First-principles data

| formula | symmetry | method | ω_p [eV] | root-mean-square Fermi velocity [×10⁵ m/s] | product of resistivity and mean free path [×10⁻¹⁶ Ω m²] | lowest Drude plasma frequency [eV] | maximum plasma energy ħω_p [eV] | ρλ product along the best axis [×10⁻¹⁶ Ω m²] |
|---|---|---|---|---|---|---|---|---|
| hexagonal SrNiCu | P-6m2 | r2SCAN | 4.35 | 5.44 | 14.4 | 3.36 | 4.77 | 11.3 |
| Cu2IrGa | P4/mmm | r2SCAN | 5.59 | 8.07 | 13.1 | 3.48 | 6.39 | 10.3 |
| orthorhombic CoRh2Te2 | Ibam | r2SCAN | 2.70 | 2.81 | 22.2 | 2.34 | 3.30 | 15.5 |
| trigonal LaHfNi2Si2 | P-3m1 | r2SCAN | 3.49 | 4.02 | 17.5 | 3.45 | 3.51 | 16.6 |